With LAK on r²SCAN geometries, we obtain for an O atom (bonded to 2 In and 2 Zn; 3.13 Å from the defect) at interstitial H (charge -1; as H on metal; nearest metals Zn at 1.7 Å, In at 1.9 Å, In at 2.3 Å, In at 3.1 Å and In at 3.4 Å) in amorphous indium zinc oxide with an atomic In:Zn ratio of 5:1 (remark: such values missed their lab check; a learned potential made the glass; usually not the lowest form at this charge) a ¹⁷O QCC (C_Q) of -2.87 MHz.
Calculations on tin incorporated on the nitrogen sublattice in TaN (P-62m) (rich limits from the elemental reference phases or the onset of spontaneous vacancy formation, neglecting secondary compound phases) with RPBE on r²SCAN geometries (remark: not checked against measurements; may not be converged with the cell's size) yield a dissolution energy of Sn from bulk Sn (Ta-rich) of 8.59 eV and a dissolution energy of Sn from bulk Sn (N-rich) of 10.56 eV.
With r²SCAN-D4//ωB97X-D3(BJ), we obtain for the gas-phase protolysis MnCp2 + HI → MnCpI + CpH (remark: the same calculation in ωB97M-V missed its lab check on activation energies; a ground state's spin is unsure) an activation enthalpy at 298 K (from separated reactants, sextet path) of 0.5 kJ/mol.
Calculations on Ti on Zr's site next to a vacancy of O in monoclinic ZrO2 (P21/c) (charge 0, spin 1, on the O site with 3 Zr at a mean 2.09 Å, about C1 symmetry, nucleus: O with 4 Zr at 2.10 to 2.28 Å, 4.92 Å from the atom with the most spin) with DD-PBE0 on HSE06 geometries yield an isotropic hyperfine interaction with the oxygen-17 nucleus of -2.85 MHz, an anisotropic ¹⁷O hyperfine coupling constant b (A∥ = a + 2b) of -0.59 MHz and a Voronoi atomic spin population ρ of 0.008 electrons.